rhombohedral Ir5 Mg1 in R32 by r2SCAN meta-GGA -> formation energy -0.10 eV/atom
monoclinic Ag1 K1 Se2 in C2/c by r2SCAN+rVV10 -> formation energy -0.63 eV/atom
tetragonal Ge1 Ni1 O1 Po1 in P4/nmm by r2SCAN+rVV10 -> formation energy -0.40 eV/atom
rhombohedral B36 C1 Li3 Si9 in R3m by r2SCAN meta-GGA -> formation energy -0.12 eV/atom